Relaxed structures from a DFT study of Ru(CO)4 adsorbed on Al-terminated RuAl(100) precovered with 5.6 CH3 per nm²

They can include metastable forms and reference structures, such as a clean host or a free molecule. Learned potentials proposed many of the starting structures, and made any amorphous part.

A slab (Al48C10H18O4Ru37), relaxed in rev-vdW-DF2 with the first 48 atoms held:
117
Lattice="10.7907 0 0 -4.1503 9.9606 0 0 0 27.5" pbc="T T F"
Al 0 0 6
Al 4.15 0.83 6
Al 8.3 1.66 6
Al 1.66 2.49 6
Al 5.81 3.32 6
Al -0.83 4.15 6
Al 3.32 4.98 6
Al 7.471 5.81 6
Al 0.83 6.64 6
Al 4.98 7.471 6
Al -1.66 8.3 6
Al 2.49 9.131 6
Ru 2.075 0.415 7.496
Ru 6.225 1.245 7.496
Ru -0.415 2.075 7.496
Ru 3.735 2.905 7.496
Ru 7.886 3.735 7.496
Ru 1.245 4.565 7.496
Ru 5.395 5.395 7.496
Ru -1.245 6.225 7.496
Ru 2.905 7.056 7.496
Ru 7.055 7.886 7.496
Ru 0.415 8.716 7.496
Ru 4.565 9.546 7.496
Al 0 0 8.993
Al 4.15 0.83 8.993
Al 8.3 1.66 8.993
Al 1.66 2.49 8.993
Al 5.81 3.32 8.993
Al -0.83 4.15 8.993
Al 3.32 4.98 8.993
Al 7.471 5.81 8.993
Al 0.83 6.64 8.993
Al 4.98 7.471 8.993
Al -1.66 8.3 8.993
Al 2.49 9.131 8.993
Ru 2.075 0.415 10.489
Ru 6.225 1.245 10.489
Ru -0.415 2.075 10.489
Ru 3.735 2.905 10.489
Ru 7.886 3.735 10.489
Ru 1.245 4.565 10.489
Ru 5.395 5.395 10.489
Ru -1.245 6.225 10.489
Ru 2.905 7.056 10.489
Ru 7.055 7.886 10.489
Ru 0.415 8.716 10.489
Ru 4.565 9.546 10.489
Al 7.436 5.811 11.939
Al -0.015 0.039 12.007
Al 4.143 0.813 12.013
Al 8.331 1.627 12.018
Al 1.651 2.472 12.008
Al 5.815 3.3 11.958
Al -0.827 4.125 11.968
Al 3.289 4.987 11.972
Al 0.878 6.65 11.973
Al 4.977 7.462 11.996
Al -1.65 8.365 11.958
Al 2.502 9.14 12.02
Ru -1.262 6.327 13.365
Ru 2.056 0.38 13.548
Ru 6.213 1.251 13.547
Ru 3.801 2.893 13.491
Ru 7.852 3.715 13.455
Ru 1.22 4.539 13.511
Ru 5.357 5.351 13.471
Ru 7.063 7.924 13.483
Ru 0.432 8.722 13.548
Ru 2.94 7.088 13.564
Ru 4.593 9.491 13.565
Ru -0.404 2.111 13.719
Al -0.973 4.419 14.742
Al 7.442 5.825 14.67
Al 3.27 4.945 14.806
Al 0.826 6.612 14.799
Al 8.236 1.603 14.916
Al 1.823 2.457 14.889
Al 4.145 0.807 15.06
Al 5.841 3.33 15.083
Al 5.028 7.378 15.08
Al -1.626 8.28 15.065
Al 2.502 9.152 15.107
Al 6.66 9.872 15.11
C -0.517 2.55 15.705
O 9.248 2.151 16.42
Ru 0.798 4.17 16.59
C 3.89 0.885 17.035
C 5.244 6.9 17.013
C -1.489 7.836 17.011
C 6.074 3.513 17.059
C 2.688 9.414 17.077
C 6.662 9.806 17.101
H 4.707 5.964 17.236
H 2.82 0.799 17.267
H 6.764 4.339 17.293
H 6.303 6.702 17.261
H -2.201 7.043 17.298
H -0.48 7.461 17.261
H 6.635 0.5 17.354
C 1.802 5.624 17.387
H 3.707 9.181 17.411
H 9.815 0.067 17.505
H 0.71 0.583 17.537
H 4.256 1.819 17.479
H 6.505 2.609 17.519
H 6.968 8.824 17.474
H 4.387 0.055 17.552
H 5.134 3.729 17.593
C -0.756 4.598 17.631
H 4.892 7.654 17.729
H -1.676 8.688 17.676
H 2.003 8.792 17.672
C 1.506 3.014 17.95
O 2.275 6.392 18.111
O -1.634 4.73 18.362
O 1.817 2.484 18.922

A slab (Al48C10H18O4Ru37), relaxed in rev-vdW-DF2 with the first 48 atoms held:
117
Lattice="10.7907 0 0 -4.1503 9.9606 0 0 0 27.5" pbc="T T F"
Al 0 0 6
Al 4.15 0.83 6
Al 8.3 1.66 6
Al 1.66 2.49 6
Al 5.81 3.32 6
Al -0.83 4.15 6
Al 3.32 4.98 6
Al 7.471 5.81 6
Al 0.83 6.64 6
Al 4.98 7.471 6
Al -1.66 8.3 6
Al 2.49 9.131 6
Ru 2.075 0.415 7.496
Ru 6.225 1.245 7.496
Ru -0.415 2.075 7.496
Ru 3.735 2.905 7.496
Ru 7.886 3.735 7.496
Ru 1.245 4.565 7.496
Ru 5.395 5.395 7.496
Ru -1.245 6.225 7.496
Ru 2.905 7.056 7.496
Ru 7.055 7.886 7.496
Ru 0.415 8.716 7.496
Ru 4.565 9.546 7.496
Al 0 0 8.993
Al 4.15 0.83 8.993
Al 8.3 1.66 8.993
Al 1.66 2.49 8.993
Al 5.81 3.32 8.993
Al -0.83 4.15 8.993
Al 3.32 4.98 8.993
Al 7.471 5.81 8.993
Al 0.83 6.64 8.993
Al 4.98 7.471 8.993
Al -1.66 8.3 8.993
Al 2.49 9.131 8.993
Ru 2.075 0.415 10.489
Ru 6.225 1.245 10.489
Ru -0.415 2.075 10.489
Ru 3.735 2.905 10.489
Ru 7.886 3.735 10.489
Ru 1.245 4.565 10.489
Ru 5.395 5.395 10.489
Ru -1.245 6.225 10.489
Ru 2.905 7.056 10.489
Ru 7.055 7.886 10.489
Ru 0.415 8.716 10.489
Ru 4.565 9.546 10.489
Al 0.022 0.034 12.011
Al 4.098 0.819 11.952
Al 8.326 1.668 11.968
Al 1.641 2.491 12.031
Al 5.813 3.367 11.969
Al -0.799 4.15 12.011
Al 3.331 4.96 11.998
Al 7.476 5.807 11.981
Al 0.856 6.628 11.998
Al 4.983 7.457 11.975
Al -1.702 8.322 11.977
Al 2.476 9.083 11.951
Ru 6.133 1.225 13.367
Ru 4.57 9.518 13.449
Ru 3.752 2.88 13.518
Ru 7.922 3.728 13.509
Ru 5.385 5.437 13.548
Ru -1.21 6.315 13.489
Ru 2.939 7 13.524
Ru 7.03 7.874 13.528
Ru 0.339 8.706 13.508
Ru 2.116 0.418 13.553
Ru 1.298 4.574 13.572
Ru -0.45 2.097 13.706
Al 2.463 9.096 14.677
Al 8.025 1.537 14.752
Al 5.847 3.322 14.788
Al 7.515 5.782 14.804
Al -0.764 4.34 14.88
Al -4.109 9.903 14.895
Al 4.196 0.809 15.073
Al 1.766 2.486 15.094
Al 3.372 4.937 15.105
Al 0.891 6.685 15.084
Al 4.971 7.518 15.102
Al -1.735 8.305 15.106
C 9.895 1.972 15.681
O 10.279 0.948 16.401
Ru 8.352 3.349 16.583
C 4.712 0.781 17.006
C 1.867 2.208 17.068
C 3.586 4.822 17.083
C 0.941 6.971 17.056
C 4.914 7.938 17.054
C -2.111 8.216 17.072
H 5.602 0.15 17.173
H 1.677 1.153 17.309
H 4.266 3.996 17.348
H 0.966 8.05 17.277
H 5.277 8.956 17.26
H 4.979 1.787 17.372
H -2.316 7.173 17.376
H 3.874 7.9 17.423
H -3.008 8.794 17.351
H 2.851 2.467 17.464
C 7.096 4.537 17.461
H 4.013 5.735 17.512
H 1.83 6.523 17.517
H 1.13 2.801 17.624
H 2.635 4.622 17.593
H 0.062 6.575 17.581
H 3.922 0.403 17.67
C 7.867 1.859 17.701
H 5.508 7.255 17.677
H -1.285 8.57 17.704
C -1.096 4.038 17.755
O 6.501 5.16 18.232
O 7.728 1.009 18.464
O -0.418 4.383 18.621

A slab (Al48C10H18O4Ru37), relaxed in rev-vdW-DF2 with the first 48 atoms held:
117
Lattice="10.7907 0 0 -4.1503 9.9606 0 0 0 27.5" pbc="T T F"
Al 0 0 6
Al 4.15 0.83 6
Al 8.3 1.66 6
Al 1.66 2.49 6
Al 5.81 3.32 6
Al -0.83 4.15 6
Al 3.32 4.98 6
Al 7.471 5.81 6
Al 0.83 6.64 6
Al 4.98 7.471 6
Al -1.66 8.3 6
Al 2.49 9.131 6
Ru 2.075 0.415 7.496
Ru 6.225 1.245 7.496
Ru -0.415 2.075 7.496
Ru 3.735 2.905 7.496
Ru 7.886 3.735 7.496
Ru 1.245 4.565 7.496
Ru 5.395 5.395 7.496
Ru -1.245 6.225 7.496
Ru 2.905 7.056 7.496
Ru 7.055 7.886 7.496
Ru 0.415 8.716 7.496
Ru 4.565 9.546 7.496
Al 0 0 8.993
Al 4.15 0.83 8.993
Al 8.3 1.66 8.993
Al 1.66 2.49 8.993
Al 5.81 3.32 8.993
Al -0.83 4.15 8.993
Al 3.32 4.98 8.993
Al 7.471 5.81 8.993
Al 0.83 6.64 8.993
Al 4.98 7.471 8.993
Al -1.66 8.3 8.993
Al 2.49 9.131 8.993
Ru 2.075 0.415 10.489
Ru 6.225 1.245 10.489
Ru -0.415 2.075 10.489
Ru 3.735 2.905 10.489
Ru 7.886 3.735 10.489
Ru 1.245 4.565 10.489
Ru 5.395 5.395 10.489
Ru -1.245 6.225 10.489
Ru 2.905 7.056 10.489
Ru 7.055 7.886 10.489
Ru 0.415 8.716 10.489
Ru 4.565 9.546 10.489
Al 4.105 0.806 11.941
Al 10.764 0.003 11.978
Al 8.286 1.657 11.958
Al 1.664 2.477 11.961
Al 5.838 3.373 11.991
Al -0.82 4.139 11.961
Al 3.335 5.009 12.015
Al 7.424 5.836 11.987
Al 0.873 6.672 12.013
Al 4.967 7.443 12.039
Al -1.635 8.282 11.976
Al 2.502 9.09 12.005
Ru 6.136 1.236 13.449
Ru 2.042 0.345 13.494
Ru -0.427 2.074 13.488
Ru 3.814 2.845 13.452
Ru 7.92 3.768 13.472
Ru 1.224 4.557 13.471
Ru -1.244 6.199 13.46
Ru 7.108 7.953 13.52
Ru 0.418 8.795 13.523
Ru 4.544 9.548 13.513
Ru 5.375 5.39 13.685
Ru 2.877 7.048 13.782
Al 8.248 1.675 14.708
Al 1.677 2.456 14.695
Al 7.553 5.859 14.815
Al 3.283 4.721 14.857
Al 0.648 6.681 14.863
Al 5.119 7.614 14.922
Al -0.027 0.065 15.087
Al 4.015 0.853 15.059
Al 5.938 3.27 15.052
Al -0.808 4.123 15.054
Al -1.62 8.267 15.066
Al 2.465 9.26 15.086
C 2.726 6.673 15.797
O 1.579 6.65 16.44
O 7.472 5.896 16.832
Ru 4.442 6.01 16.801
H 7.204 1.88 16.898
C 6.701 2.868 16.888
C 3.525 1.311 16.955
H 2.551 1.847 16.981
C -0.593 4.048 17.041
C 6.285 5.829 17.003
C -1.281 7.998 17.029
C 10.647 0.136 17.082
C 2.377 9.504 17.069
H 7.478 3.594 17.155
H 5.805 0.329 17.328
H 0.396 4.441 17.331
H -1.206 6.932 17.288
H -0.33 8.459 17.329
H 9.697 0.59 17.415
H 4.246 1.993 17.422
H -0.644 3.005 17.396
H 0.669 0.726 17.536
H 6.545 9.094 17.537
H 3.338 9.804 17.512
H 3.397 0.449 17.622
H -1.339 4.621 17.61
H 2.041 8.591 17.578
H 5.993 2.82 17.73
H -2.079 8.431 17.653
C 3.515 4.671 17.873
C 4.333 7.333 18.185
O 2.986 4.017 18.659
O 4.341 8.008 19.116

A slab (Al48C10H18O4Ru37), relaxed in rev-vdW-DF2 with the first 48 atoms held:
117
Lattice="10.7907 0 0 -4.1503 9.9606 0 0 0 27.5" pbc="T T F"
Al 0 0 6
Al 4.15 0.83 6
Al 8.3 1.66 6
Al 1.66 2.49 6
Al 5.81 3.32 6
Al -0.83 4.15 6
Al 3.32 4.98 6
Al 7.471 5.81 6
Al 0.83 6.64 6
Al 4.98 7.471 6
Al -1.66 8.3 6
Al 2.49 9.131 6
Ru 2.075 0.415 7.496
Ru 6.225 1.245 7.496
Ru -0.415 2.075 7.496
Ru 3.735 2.905 7.496
Ru 7.886 3.735 7.496
Ru 1.245 4.565 7.496
Ru 5.395 5.395 7.496
Ru -1.245 6.225 7.496
Ru 2.905 7.056 7.496
Ru 7.055 7.886 7.496
Ru 0.415 8.716 7.496
Ru 4.565 9.546 7.496
Al 0 0 8.993
Al 4.15 0.83 8.993
Al 8.3 1.66 8.993
Al 1.66 2.49 8.993
Al 5.81 3.32 8.993
Al -0.83 4.15 8.993
Al 3.32 4.98 8.993
Al 7.471 5.81 8.993
Al 0.83 6.64 8.993
Al 4.98 7.471 8.993
Al -1.66 8.3 8.993
Al 2.49 9.131 8.993
Ru 2.075 0.415 10.489
Ru 6.225 1.245 10.489
Ru -0.415 2.075 10.489
Ru 3.735 2.905 10.489
Ru 7.886 3.735 10.489
Ru 1.245 4.565 10.489
Ru 5.395 5.395 10.489
Ru -1.245 6.225 10.489
Ru 2.905 7.056 10.489
Ru 7.055 7.886 10.489
Ru 0.415 8.716 10.489
Ru 4.565 9.546 10.489
Al 4.166 0.874 12.008
Al 8.24 1.628 11.964
Al 1.671 2.484 11.982
Al 5.795 3.315 12.016
Al -0.82 4.165 11.959
Al 3.322 4.977 11.984
Al 7.474 5.808 11.97
Al 0.849 6.652 11.977
Al 5.004 7.487 11.998
Al -1.651 8.273 11.971
Al 2.48 9.159 12.008
Al 6.629 9.93 11.98
Ru -0.529 2.02 13.409
Ru 2.093 0.349 13.464
Ru 7.91 3.692 13.51
Ru 1.272 4.563 13.501
Ru 5.39 5.406 13.491
Ru -1.225 6.229 13.497
Ru 2.955 7.133 13.504
Ru 7.086 7.914 13.522
Ru 0.394 8.739 13.525
Ru 6.234 1.269 13.565
Ru 4.552 9.54 13.573
Ru 3.687 2.942 13.684
Al 1.403 2.349 14.745
Al 7.483 5.804 14.73
Al -0.788 4.117 14.784
Al 0.88 6.633 14.777
Al 4.179 0.818 14.928
Al 3.347 5.129 14.874
Al -4.141 9.947 15.028
Al 8.274 1.619 15.111
Al 5.899 3.383 15.072
Al 5.05 7.484 15.086
Al -1.63 8.246 15.088
Al 2.447 9.142 15.095
C 3.222 2.883 15.692
O 3.703 1.883 16.416
Ru 1.586 4.197 16.585
C 0.432 0.36 16.95
C 5.874 3.775 17.032
H 1.517 0.441 17.107
C 8.288 1.613 17.103
C 5.33 7.373 17.06
C -1.395 8.102 17.067
C 2.055 9.104 17.055
C -0.182 4.63 17.242
H -0.028 1.3 17.275
H 5.052 4.464 17.278
H -0.621 7.353 17.301
H 6.414 7.393 17.261
H 1.414 8.249 17.319
H 5.648 0.046 17.364
H 6.809 4.259 17.366
H 8.724 0.681 17.485
H 7.267 1.675 17.494
H 8.852 2.449 17.544
H 4.957 6.444 17.506
H -1.06 9.045 17.53
C 2.385 5.601 17.633
H -2.307 7.789 17.6
H 4.882 8.206 17.62
H 6.711 9.531 17.624
H 5.724 2.879 17.651
H 2.948 9.05 17.694
O -1.122 4.852 17.888
C 1.816 3.015 18.077
O 2.744 6.285 18.488
O 2.027 2.403 19.023

A slab (Al48C10H18O4Ru37), relaxed in rev-vdW-DF2 with the first 48 atoms held:
117
Lattice="10.7907 0 0 -4.1503 9.9606 0 0 0 27.5" pbc="T T F"
Al 0 0 6
Al 4.15 0.83 6
Al 8.3 1.66 6
Al 1.66 2.49 6
Al 5.81 3.32 6
Al -0.83 4.15 6
Al 3.32 4.98 6
Al 7.471 5.81 6
Al 0.83 6.64 6
Al 4.98 7.471 6
Al -1.66 8.3 6
Al 2.49 9.131 6
Ru 2.075 0.415 7.496
Ru 6.225 1.245 7.496
Ru -0.415 2.075 7.496
Ru 3.735 2.905 7.496
Ru 7.886 3.735 7.496
Ru 1.245 4.565 7.496
Ru 5.395 5.395 7.496
Ru -1.245 6.225 7.496
Ru 2.905 7.056 7.496
Ru 7.055 7.886 7.496
Ru 0.415 8.716 7.496
Ru 4.565 9.546 7.496
Al 0 0 8.993
Al 4.15 0.83 8.993
Al 8.3 1.66 8.993
Al 1.66 2.49 8.993
Al 5.81 3.32 8.993
Al -0.83 4.15 8.993
Al 3.32 4.98 8.993
Al 7.471 5.81 8.993
Al 0.83 6.64 8.993
Al 4.98 7.471 8.993
Al -1.66 8.3 8.993
Al 2.49 9.131 8.993
Ru 2.075 0.415 10.489
Ru 6.225 1.245 10.489
Ru -0.415 2.075 10.489
Ru 3.735 2.905 10.489
Ru 7.886 3.735 10.489
Ru 1.245 4.565 10.489
Ru 5.395 5.395 10.489
Ru -1.245 6.225 10.489
Ru 2.905 7.056 10.489
Ru 7.055 7.886 10.489
Ru 0.415 8.716 10.489
Ru 4.565 9.546 10.489
Al 0.011 0.006 11.989
Al 4.148 0.807 12
Al 8.301 1.672 11.962
Al 1.635 2.472 11.986
Al 5.781 3.336 11.974
Al -0.833 4.143 11.955
Al 3.341 5.002 12.004
Al 7.443 5.807 11.971
Al 0.873 6.648 11.996
Al 4.973 7.466 12.015
Al -1.642 8.346 11.964
Al 2.483 9.083 12.006
Ru -1.222 6.285 13.448
Ru 6.242 1.232 13.478
Ru -0.444 2.028 13.517
Ru 3.677 2.843 13.494
Ru 7.868 3.724 13.474
Ru 1.25 4.549 13.471
Ru 7.142 7.92 13.473
Ru 0.382 8.695 13.535
Ru 4.555 9.603 13.484
Ru 2.076 0.439 13.567
Ru 5.377 5.415 13.618
Ru 2.921 7.042 13.7
Al 5.766 3.284 14.746
Al -0.834 4.153 14.69
Al 7.579 5.822 14.771
Al 5.184 7.601 14.839
Al 3.25 4.831 14.892
Al 2.428 9.198 14.887
Al 4.183 0.838 15.063
Al 8.268 1.719 15.077
Al 1.58 2.478 15.079
Al 0.734 6.568 15.061
Al -1.646 8.368 15.095
Al 6.627 9.954 15.06
C 3.243 7.149 15.761
O 2.744 8.205 16.411
Ru 4.645 5.909 16.782
O 7.666 5.623 16.859
C 4.616 1.014 17.01
C 6.475 5.652 16.983
C 0.612 6.152 17.012
C 6.201 9.609 16.992
C 8.059 1.957 17.054
C 1.311 2.582 17.053
C -1.577 8.486 17.086
H 5.112 9.555 17.141
H 5.199 1.931 17.204
H 0.229 2.585 17.263
H 7.366 2.792 17.267
H 1.362 5.402 17.297
H -0.377 5.74 17.283
H 6.635 8.659 17.331
H 5.244 0.179 17.369
H -0.536 8.523 17.426
H -2.06 9.412 17.426
H 1.705 3.501 17.498
H 7.649 1.07 17.562
H 1.748 1.739 17.607
H 9.008 2.205 17.555
H 0.784 7.034 17.644
H -2.061 7.647 17.604
H -0.066 0.433 17.667
H 3.733 1.053 17.662
C 4.02 4.441 17.899
C 4.401 7.115 18.261
O 3.801 3.702 18.754
O 4.231 7.783 19.177

A slab (Al48C10H18O4Ru37), relaxed in rev-vdW-DF2 with the first 48 atoms held:
117
Lattice="10.7907 0 0 -4.1503 9.9606 0 0 0 27.5" pbc="T T F"
Al 0 0 6
Al 4.15 0.83 6
Al 8.3 1.66 6
Al 1.66 2.49 6
Al 5.81 3.32 6
Al -0.83 4.15 6
Al 3.32 4.98 6
Al 7.471 5.81 6
Al 0.83 6.64 6
Al 4.98 7.471 6
Al -1.66 8.3 6
Al 2.49 9.131 6
Ru 2.075 0.415 7.496
Ru 6.225 1.245 7.496
Ru -0.415 2.075 7.496
Ru 3.735 2.905 7.496
Ru 7.886 3.735 7.496
Ru 1.245 4.565 7.496
Ru 5.395 5.395 7.496
Ru -1.245 6.225 7.496
Ru 2.905 7.056 7.496
Ru 7.055 7.886 7.496
Ru 0.415 8.716 7.496
Ru 4.565 9.546 7.496
Al 0 0 8.993
Al 4.15 0.83 8.993
Al 8.3 1.66 8.993
Al 1.66 2.49 8.993
Al 5.81 3.32 8.993
Al -0.83 4.15 8.993
Al 3.32 4.98 8.993
Al 7.471 5.81 8.993
Al 0.83 6.64 8.993
Al 4.98 7.471 8.993
Al -1.66 8.3 8.993
Al 2.49 9.131 8.993
Ru 2.075 0.415 10.489
Ru 6.225 1.245 10.489
Ru -0.415 2.075 10.489
Ru 3.735 2.905 10.489
Ru 7.886 3.735 10.489
Ru 1.245 4.565 10.489
Ru 5.395 5.395 10.489
Ru -1.245 6.225 10.489
Ru 2.905 7.056 10.489
Ru 7.055 7.886 10.489
Ru 0.415 8.716 10.489
Ru 4.565 9.546 10.489
Al 4.152 0.825 11.996
Al 8.286 1.652 11.995
Al 1.641 2.498 11.974
Al 5.807 3.312 11.966
Al -0.804 4.138 11.966
Al 3.335 4.981 11.988
Al 7.463 5.824 11.985
Al 0.826 6.655 11.988
Al 4.958 7.489 11.996
Al -1.659 8.309 11.972
Al 2.515 9.115 11.999
Al 6.643 9.95 11.993
Ru 2.079 0.429 13.517
Ru 6.218 1.21 13.533
Ru -0.451 2.027 13.532
Ru 3.722 2.896 13.495
Ru 7.895 3.755 13.467
Ru 1.29 4.621 13.528
Ru 5.402 5.408 13.513
Ru -1.248 6.216 13.483
Ru 7.04 7.875 13.524
Ru 0.442 8.729 13.529
Ru 2.864 7.005 13.559
Ru 4.588 9.596 13.579
Al 1.632 2.517 14.749
Al 5.812 3.312 14.715
Al -0.802 4.142 14.725
Al -1.647 8.297 14.729
Al 4.943 7.476 14.802
Al 2.507 9.096 14.886
Al 7.486 5.802 15.039
Al -4.096 9.942 15.024
Al 4.142 0.839 15.078
Al 8.239 1.734 15.063
Al 3.373 4.944 15.095
Al 0.77 6.656 15.091
O 2.656 9.041 16.865
C 8.1 2.159 17.029
C 7.615 5.826 17.028
H 6.382 8.732 17.032
C 4.071 0.871 17.08
C 3.521 4.747 17.081
C 0.574 6.613 17.085
C 6.593 9.818 17.123
H 9.918 0.567 17.236
H 7.358 2.967 17.158
H 3.234 1.489 17.448
H 4.311 4.022 17.351
H 8.333 5.088 17.421
H 0.07 5.686 17.414
H -2.818 6.813 17.369
H 4.993 1.283 17.525
H 9.041 2.562 17.451
H 2.585 4.385 17.54
H 6.648 5.637 17.523
H -0.038 7.452 17.459
C 3.663 8.783 17.475
H -0.207 9.819 17.503
H 3.779 5.699 17.573
H 1.538 6.655 17.613
H 0.852 0.102 17.695
H 7.775 1.339 17.684
Ru 5.043 8.646 18.736
C 6.569 7.622 19.528
C 3.862 7.67 19.823
C 9.249 0.242 19.892
O 7.377 7.062 20.122
O 3.138 7.084 20.501
O 9.156 1.162 20.578

A slab (Al48C6H18Ru36), relaxed in rev-vdW-DF2 with the first 48 atoms held:
108
Lattice="10.7907 0 0 -4.1503 9.9606 0 0 0 27.5" pbc="T T F"
Al 0 0 6
Al 4.15 0.83 6
Al 8.3 1.66 6
Al 1.66 2.49 6
Al 5.81 3.32 6
Al -0.83 4.15 6
Al 3.32 4.98 6
Al 7.471 5.81 6
Al 0.83 6.64 6
Al 4.98 7.471 6
Al -1.66 8.3 6
Al 2.49 9.131 6
Ru 2.075 0.415 7.496
Ru 6.225 1.245 7.496
Ru -0.415 2.075 7.496
Ru 3.735 2.905 7.496
Ru 7.886 3.735 7.496
Ru 1.245 4.565 7.496
Ru 5.395 5.395 7.496
Ru -1.245 6.225 7.496
Ru 2.905 7.056 7.496
Ru 7.055 7.886 7.496
Ru 0.415 8.716 7.496
Ru 4.565 9.546 7.496
Al 0 0 8.993
Al 4.15 0.83 8.993
Al 8.3 1.66 8.993
Al 1.66 2.49 8.993
Al 5.81 3.32 8.993
Al -0.83 4.15 8.993
Al 3.32 4.98 8.993
Al 7.471 5.81 8.993
Al 0.83 6.64 8.993
Al 4.98 7.471 8.993
Al -1.66 8.3 8.993
Al 2.49 9.131 8.993
Ru 2.075 0.415 10.489
Ru 6.225 1.245 10.489
Ru -0.415 2.075 10.489
Ru 3.735 2.905 10.489
Ru 7.886 3.735 10.489
Ru 1.245 4.565 10.489
Ru 5.395 5.395 10.489
Ru -1.245 6.225 10.489
Ru 2.905 7.056 10.489
Ru 7.055 7.886 10.489
Ru 0.415 8.716 10.489
Ru 4.565 9.546 10.489
Al 0.022 0.007 11.964
Al 4.161 0.82 11.989
Al 8.298 1.658 11.956
Al 1.651 2.497 11.992
Al 5.79 3.33 11.975
Al -0.812 4.18 11.979
Al 3.331 4.962 11.997
Al 7.48 5.806 11.97
Al 0.841 6.643 12.01
Al 4.964 7.466 11.985
Al -1.671 8.312 11.992
Al 2.468 9.101 11.982
Ru 2.14 0.441 13.549
Ru 6.214 1.239 13.495
Ru -0.408 2.091 13.486
Ru 3.678 2.863 13.54
Ru 7.889 3.73 13.5
Ru 5.371 5.435 13.531
Ru 7.042 7.88 13.483
Ru 4.564 9.527 13.48
Ru 1.304 4.58 13.559
Ru -1.215 6.286 13.55
Ru 2.919 6.992 13.558
Ru 0.348 8.7 13.558
Al 0.027 0.006 14.714
Al 5.777 3.334 14.732
Al -0.803 4.186 14.748
Al 2.466 9.093 14.731
Al 8.307 1.636 14.754
Al 7.473 5.819 14.755
Al 4.203 0.823 15.108
Al 1.604 2.479 15.099
Al 3.37 4.918 15.118
Al 0.858 6.649 15.119
Al 4.981 7.512 15.08
Al -1.745 8.331 15.109
C 4.568 0.831 17.08
C 1.233 2.366 17.067
C 3.685 4.669 17.08
C 0.902 6.678 17.114
C 5.009 7.856 17.056
C -2.107 8.318 17.079
H 0.752 1.403 17.319
H 4.111 3.667 17.257
H -3.068 8.812 17.304
H 5.311 8.899 17.26
H 5.26 1.647 17.353
H 0.531 3.161 17.381
H 0.909 9.849 17.383
H 4.403 5.404 17.47
H 1.926 6.833 17.489
H -2.191 7.285 17.464
H 0.275 7.479 17.527
H 4.012 7.723 17.509
H 0.545 5.729 17.55
H 5.707 7.209 17.612
H 3.67 0.941 17.706
H 2.123 2.458 17.705
H 2.775 4.736 17.694
H -1.341 8.827 17.68
